First-principles data

## Na5Li3HfO6 in R3
PBE results
remark: doubtful: the cell and its end members may not have kept one structure
ΔE_mix vs. R-3 Li8HfO6 and R-3 Na8HfO6: 3.049 meV/atom